First-principles data

DD-PBE0 predicts that interstitial H in amorphous In-Ga-O with an In/Ga atomic ratio of 1/1 (180-atom sample no. 5, Fermi level at the conduction band minimum, against ½H2) (remark: a learned potential made the glass; the activation energy is too high, to judge by measurements) has an E$_f$ + E$_m$ (lowest formation energy, long-range migration barrier), q = +1 of 0.64 eV.
DFT-HSE06 gives interstitial H in amorphous In-Ga oxide (In:Ga = 1:2) (180-atom sample no. 8, Fermi level at the conduction band minimum, against ½H2) (remark: a learned potential made the glass; the activation energy is too high, to judge by measurements) an E$_f$ + E$_m$ (lowest formation energy, long-range migration barrier), q = +1 of 0.57 eV.
DD-PBE0 predicts that interstitial H in amorphous In-Zn-O with an In/Zn atomic ratio of 2/1 (168-atom sample no. 7, Fermi level at the conduction band minimum, against ½H2) (remark: a learned potential made the glass; the activation energy is too high, to judge by measurements) has an E$_f$ + E$_m$ (lowest formation energy, long-range migration barrier), q = +1 of 0.15 eV.